First-principles data

Q: What does a learned potential, in random cells that it relaxed and DFT didn't give for Zn3Sr4Ge [Pmm2, orthorhombic] (pair: Ge Zn)?
A: The ordering energy by a learned potential, in cells that it relaxed and DFT didn't is 1 meV per atom.

Task: estimate the HSEsol result for Ga2Te3 [Cc, monoclinic].
Answer: calculated band gap 1.31 eV
In experiments on Ga2Te3 (sphalerite, F-43m), the band gap is 1.35 eV (298 K).

Task: estimate the r²SCAN result for Pt2Ge3 [P-4c2].
Answer: magnetic moment 0.00 μB/atom

Q: What does HSE06 give for Hg2Zn2TeSe3 [C2]?
A: The calculated band gap is 0.93 eV.

Q: What does r²SCAN give for CuK2P [Cmcm, orthorhombic]?
A: The volume is 26.0 Å³/atom.

Task: estimate the r2SCAN+D4 result for AlSiTe [R-3m, rhombohedral].
Answer: bulk modulus 31 GPa

Task: estimate the r2SCANh result for Zr6RaO13 [P-1, triclinic].
Answer: calculated band gap 5.35 eV

Task: estimate the HSE06 result for V3Ba2O9 [P2_1, monoclinic].
Answer: calculated band gap 3.29 eV

Task: estimate the r2SCAN+U result for CuLuO3 [Pnma, orthorhombic].
Answer: share of the heat-carrying phonons' scattering that is by four-phonon collisions at 300 K by the Boltzmann equation in r2SCAN+U 5.3 %

Task: estimate the optB88-vdW result for DyICl2 [Cmcm, orthorhombic].
Answer: formation energy -2.16 eV/atom

Task: estimate the HSE06 result for HgMgGe2P4 [I-4, tetragonal].
Answer: calculated band gap 1.83 eV

Q: What does r²SCAN give for Pd2BaSbAs [I4/mmm, tetragonal]?
A: The highest vibration at Γ, without the longitudinal shift is 186 cm⁻¹, the lowest optical vibration is 56 cm⁻¹ and the frequency of Ba in step with its own copies is 92.7 cm⁻¹.

Task: estimate the r²SCAN result for GaAl4Sb5 [Imm2].
Answer: electronic permittivity by r2SCAN 11.02

Task: estimate the DD-RSH-CAM with spin-orbit coupling result for CaGaO4B [Ccc2, orthorhombic].
Answer: calculated band gap 8.35 eV

Task: estimate the r2SCAN+rVV10 result for the In2Rh2Th(023) surface [Cmc2_1, orthorhombic].
Answer: surface energy 1.46 J/m2

Q: What does r²SCAN give for the Pt4Ho(131) surface [Cmmm, orthorhombic]?
A: The surface energy is 1.77 J/m2.

Q: What does G0W0 with spin-orbit coupling give for wurtzite-derived TiZnN2?
A: The calculated band gap is 3.66 eV.

Task: estimate the r2SCAN+rVV10 result for BiNaO2 [C2/c, monoclinic].
Answer: calculated band gap 1.40 eV

Task: estimate the r2SCAN+rVV10 result for InRb2Te2 [P2_1/c, monoclinic].
Answer: volume 44.1 Å³/atom

Task: estimate the r²SCAN result for Zn5Pd6Mn [Cmmm, orthorhombic].
Answer: calculated band gap 0.00 eV

Task: estimate the r²SCAN result for V4Ga2N [I41/amd].
Answer: density 6.68 g/cm³, energy above competing phases 66 meV/atom, cohesive energy 4.74 eV/atom and states at Fermi level 0.45 per eV per atom

Task: estimate the r2SCAN+U result for PbNiB2O6 [R-3, rhombohedral] (remark: without LO-TO splitting).
Answer: highest zone-center phonon 1232 cm-1

Task: estimate the r²SCAN result for the ZrHf7O16(1-31) surface [P-1, triclinic].
Answer: surface energy 1.45 J/m2

Q: What does r²SCAN give for GaSc3N2 [P6_3/mmc, hexagonal]?
A: The formation energy is -1.64 eV/atom.

Q: What does r²SCAN give for MgCaBaP2 [Cmc2_1, orthorhombic] (temperature: 300)?
A: The lattice thermal conductivity in its best direction at 300 K by the Boltzmann equation in r2SCAN is 3.19 W/(m K), the mean lattice thermal conductivity with one isotope of each element at 300 K by the Boltzmann equation in r2SCAN is 2.46 W/(m K), the share of the heat-carrying phonons' scattering that is by four-phonon collisions at 300 K by the Boltzmann equation in r2SCAN is 4.2 %, the free path beyond which half of the heat is carried at 300 K by the Boltzmann equation in r2SCAN is 27.1 nm, the lattice thermal conductivity along a at 300 K by the Boltzmann equation in r2SCAN is 3.19 W/(m K) and the lattice thermal conductivity along b at 300 K by the Boltzmann equation in r2SCAN is 1.66 W/(m K).

Q: What does r2SCAN0 give for ScCuBa2O4 [P4/mmm, tetragonal]?
A: The formation energy is -2.85 eV/atom.

Q: What does r²SCAN give for Li5Au6Ge [Immm]?
A: The magnetic moment is 0.00 μB/atom.

Task: estimate the Boltzmann equation in r2SCAN result for LaGeH [Cmcm, orthorhombic] (remark: without scattering by electrons; metallic, and in good metals electrons carry most of the heat; the lattice part leaves out scattering by electrons, so may be too high).
Answer: ratio of the best direction's lattice thermal conductivity to the worst's at 300 K by the Boltzmann equation in r2SCAN 2.27, lattice thermal conductivity in its worst direction at 300 K by the Boltzmann equation in r2SCAN 6.97 W/(m K) and mean lattice thermal conductivity in r2SCAN at 300 K 11.55 W/(m K)

Task: estimate the r2SCAN+rVV10 result for GaHgSbTe [Pmn2_1, orthorhombic].
Answer: shear modulus 21 GPa and Young's modulus 54 GPa

Task: estimate the r²SCAN result for AuLiTe [F-43m, cubic].
Answer: volume 22.3 Å³/atom

Task: estimate the r²SCAN result for GaNb5B2 [I4/mcm, tetragonal].
Answer: volume 14.5 Å³/atom

Task: estimate the PBEsol result for LaNi4P3 [P4/mmm].
Answer: density 6.88 g/cm³, energy above competing phases 72 meV/atom and states at Fermi level 0.80 per eV per atom